With DFT-HSE06, we obtain for a (001) slab of Co4SrGe6 (#121) (4.3 Å film) a work function φ of 4.86 eV.
Calculations on a (110) slab of ZnAg4Sc5 (#123) (4.8 Å film) with HISS yield a work function φ of 3.76 eV.
Calculations on a (100) slab of PtLaMg (#129) (8.4 Å film) with DFT-r2SCAN yield a work function φ of 3.10 eV.
Calculations on a (11-20) slab of Ag3Co4Ir (#156) (4.0 Å film) with DFT-PBEsol yield a work function φ of 4.47 eV.
With DFT-HSE06, we obtain for the (010) surface of MgLa2Co2 (Immm) (8.6 Å film) a work function φ of 3.10 eV.
With vdW-DF2, we obtain for a (11-20) slab of Co3Rh2Ru2 (#160) (6.5 Å film) a work function φ of 4.84 eV.
With DFT-r2SCAN, we obtain for a (100) slab of InAg2Mg2 (#127) (11.3 Å film) a work function φ of 3.74 eV.
Calculations on a (101) slab of WTi4Ge3 (#140) (6.8 Å film) with DFT-r2SCAN yield a work function φ of 3.87 eV.
Calculations on a (001) slab of RuLiO3 (#11) (14.2 Å film) with DFT-PBEsol yield a work function φ of 5.81 eV.
Calculations on the (110) surface of NbFeIrAl (F-43m) (6.4 Å film) with DFT-PBEsol (remark: doubtful) yield a work function φ of 4.61 eV.
Calculations on a (110) slab of Ni4Pt4Fe (#139) (11.1 Å film) with WC yield a work function φ of 5.27 eV.
With EV93, we obtain for a (110) slab of Cu3RuY4 (about 7 Å thick) a work function φ of 2.93 eV.
With HSE06+D3(BJ), we obtain for an atomically thin sheet of GdTe3 (#63) (1 layer) (remark: doubtful: this k-mesh is coarse for a metal) a work function φ of 5.06 eV.
Calculations on a (11-20) slab of IrV2C (#160) (4.2 Å film) with HSEsol yield a work function φ of 4.32 eV.
Calculations on a (110) slab of Pd4TaMg3 (#123) (4.1 Å film) with DFT-HSE06 yield a work function φ of 3.95 eV.
With DFT-PBEsol, we obtain for a (010) slab of AlGa4In (#12) (9.6 Å film) a work function φ of 4.31 eV.